Simulation summary

LiBa₂ReN₄ (space group P2₁/m) by r2SCAN shifted to the HSE06 gap => n∞ 2.33, electronic contribution to the dielectric constant 5.44, n(589 nm) 2.46, Δn (long-wavelength limit) 0.045, birefringence at 589 nm 0.062, Abbe no. 13
Li₂Tl₃NpS₆ (space group C2/m) by r2SCAN shifted to the HSE06 gap => n∞ 2.97, electronic contribution to the dielectric constant 8.83, n(589 nm) 3.69, Δn (long-wavelength limit) 0.388, birefringence at 589 nm 0.683, direct absorption edge (α = 1 μm⁻¹) 1.82 eV
Li2CdCl4 (space group Imma) by r2SCAN shifted to the HSE06 gap => n∞ 1.73, electronic contribution to the dielectric constant 3.00, n(589 nm) 1.76, Δn (long-wavelength limit) 0.016, birefringence at 589 nm 0.018, Abbe no. 43
CaScSi3O8(OH) (space group P-1) by r2SCAN shifted to the HSE06 gap => n∞ 1.65, electronic contribution to the dielectric constant 2.74, n(589 nm) 1.67, Δn (long-wavelength limit) 0.037, birefringence at 589 nm 0.039, Abbe no. 66